According to DFT-PBEsol, Ag2InSn (space group P4/mmm) has a product of resistivity and electron mean free path along the c direction of 10.06 10⁻¹⁶ Ω m².
At the DFT-PBEsol level, Mo (pressure: 7.5 GPa) shows a lattice parameter a of 3.101 Å, a mass density of 10.69 g cm⁻³, a mean nearest-neighbor separation of 2.685 Å, a shortest Mo–X distance (X in the first shell) of 2.685 Å, a longest Mo–X distance (X = first-shell neighbor) of 2.685 Å and a change in cell volume of -2.485 %. Measurements on Mo (Im-3m) at ambient pressure find a = 3.15 Å. Measurements on Mo (bcc, Im-3m) at ambient pressure find a density of 10.2 g/cm³ (298 K).